DFT (r2SCAN) gives orthorhombic Ir2TaSi (Cmcm, orthorhombic) an optical dielectric constant (real part, 633 nm) of 14 and an imaginary part of the dielectric function at 633 nm of 29.
DFT (r2SCAN) predicts that monoclinic La4CuGa (P21/m, monoclinic) has an optical dielectric constant (real part, 633 nm) of -10 and an imaginary part of the dielectric function at 633 nm of 25.
DFT (r2SCAN) gives orthorhombic La2Zn5In3 (Ibam, orthorhombic) an optical dielectric constant (real part, 633 nm) of -2.3 and an imaginary part of the dielectric function at 633 nm of 24.
DFT (r2SCAN) predicts that AuSbSe (Pm) has an optical dielectric constant (real part, 633 nm) of -2.2 and an imaginary part of the dielectric function at 633 nm of 20.